CaY2HfP4 in P2/m, neutral missing calcium atom, 32-atom host supercell by r2SCAN => density of states within about 0.4 eV of the Fermi level 0.272 states/eV per atom
MgCd3Se3Te in P3m1, chlorine substituting for selenium (site 3 of 3), sublattice concentration 1/12 by LDA (remark: doubtful: it includes the strain energy of another functional's geometry) => substitution energy 0.24 eV
CaPt7Bi2P2 in I4/mmm, neutral missing phosphorus atom, 24-atom host supercell by PBEsol => density of states within about 0.4 eV of the Fermi level 0.437 states/eV per atom
SnTe5 in P2/m by r2SCAN => formation energy -0.04 eV/atom
Y2Co2Ga in P4/mbm by PBEsol+DMFT => largest lasting moment of a d shell in the paramagnet 0.281 μB, largest instantaneous moment of a d shell 1.439 μB, mass enhancement of the quasiparticles 1.446
K2AgNiBr6 in R-3 by HSE06 (remark: doubtful: it includes the strain energy of another functional's geometry) => formation energy -1.10 eV/atom
MgCd2ZnS4 in R3m, (11-20) face, 10.0 Å thick film by PBEsol => surface energy 0.46 J/m2
InGa5AlP7 in Imm2, boron substituting for gallium (site 3 of 5), sublattice concentration 1/10 by r2SCAN => lattice constant a 3.850 Å, lattice constant b 3.849 Å, lattice constant c 38.35 Å, mean distance from the doped site to its 4 nearest neighbours 2.062 Å, change in volume per atom -3.488 %
zinc-blende gallium(III) phosphide in F-43m, selenium substituting for gallium, doped with 6.25% selenium by PBEsol+SOC => net spin moment of the cell 0.996 μB, largest spin moment on one atom 0.202 μB, largest orbital moment on one atom, in size 0.000 μB
V2Cr2GaSe8 in Imm2, (110) surface, 10.1 Å film by HSEsol => calculated band gap 1.26 eV
Cd4ZrTiO8 in P2221 by HSE06 (remark: doubtful: it includes the strain energy of another functional's geometry) => energy of mixing from Cd2TiO4 and Cd2ZrO4 in the P4322 structure 4.275 meV/atom
Ni2GaSi in P4/mmm, (1 1 0) face, 3.9 Å thick film by MS-PBEl (remark: doubtful: it includes the strain energy of another functional's geometry) => surface energy 1.20 J/m2
Sn2TiO4 in P42/mbc, manganese substituting for tin, sublattice concentration 1/8 by PBEsol => net spin moment of the cell 5 μB, largest spin moment on one atom 3.846 μB
FeCo2Ni2 in R-3m, (10-11) face, 8.5 Å thick film by PBEsol+DMFT => largest lasting moment of a d shell in the paramagnet 2.583 μB, largest instantaneous moment of a d shell 2.792 μB
CaZr4Zn5 in P4/mmm, (1 0 1) face, 9.9 Å thick film by HSEsol (remark: doubtful: it includes the strain energy of another functional's geometry) => surface energy 1.81 J/m2
BaIrAlO6 in P312, neutral Ba interstitial, 54-atom cell by LDA (remark: doubtful: a missing or small moment may come from starting with too little spin, or none) => net spin moment of the cell 0.000 μB, largest spin moment on one atom 0.000 μB
sulphur trioxide (SO3) in P21/c by GW (G0W0 from HSE06) => calculated widest gap near the Fermi level 9.621 eV, calculated gap between filled and empty levels 9.621 eV
Ni5GaSe8 in I-4m2, neutral missing nickel atom (6-fold site), 28 atoms per supercell, pure elements as reference by r2SCAN => formation energy 1.57 eV
cotunnite lead(II) chloride, (0 0 1) face, 19.9 Å thick film by LDA => ionization potential 6.96 eV
L12 FePd3, manganese substituting for palladium, sublattice concentration 1/24 by PBEsol => substitution energy 0.21 eV
CaAl2S2Se2 in Cccm, neutral Al vacancy, 56-atom cell by HSE06 => calculated widest gap near the Fermi level 1.524 eV, calculated gap between filled and empty levels 1.029 eV, net spin moment of the cell 1 μB, largest spin moment on one atom 0.483 μB
Ti3MoC3 in Cmcm by PET-OMAD-S (machine-learned potential) => shear modulus (Hill average) 158.4 GPa, Young's modulus (Hill average) 387.0 GPa, Poisson's ratio (Hill average) 0.221, longitudinal speed of sound in a polycrystal 8.630 km/s, transverse speed of sound in a polycrystal 5.164 km/s, elastic Debye temperature 764.9 K
Ni5Ga6 in Immm, (0 0 1) face, 11.9 Å thick film by SevenNet-0 (machine-learned potential) => surface energy 0.82 J/m2
Ru2NiCu in P2/m, palladium substituting for nickel, sublattice concentration 1/8 by PBEsol => density of states within about 0.4 eV of the Fermi level 1.260 states/eV per atom
face-centered cubic palladium, silver at a substitutional site, sublattice concentration 1/27 by SevenNet-0 (machine-learned potential) => substitution energy -0.05 eV
Sn4S7Te in Pm, indium substituting for tin (site 2 of 4), doped with 25% indium by r²SCAN+rVV10 (remark: doubtful: the average over energy may be far from the value at the Fermi level itself, and can even change the other way) => density of states within about 0.4 eV of the Fermi level 0.230 states/eV per atom
NiAs-type AlAs in P63/mmc, Na substituting for Al, 1 in 18 by PBEsol => density of states within about 0.4 eV of the Fermi level 0.319 states/eV per atom
B2CS in I-42d, (1 1 0) face, 10.2 Å thick film by GW (G0W0 from PBEsol) => calculated smallest direct gap 2.178 eV
Ta2Mo3 in P4/mmm by PET-OMAD-S (machine-learned potential) => formation energy -0.15 eV/atom
NiCuTe in F-43m, (1 1 0) face, 4.1 Å thick film by r2SCAN (remark: doubtful: it includes the strain energy of another functional's geometry) => surface energy 0.82 J/m2
Ru10CuRh5Pt4 in Cm, intermediate defect pair by PBEsol => density of states within about 0.4 eV of the Fermi level 1.115 states/eV per atom
AuSnSb in P213, (0 0 1) face, 13.3 Å thick film by r²SCAN+SOC (remark: doubtful) => density of states within about 0.2 eV of the Fermi level 0.287 states/eV per atom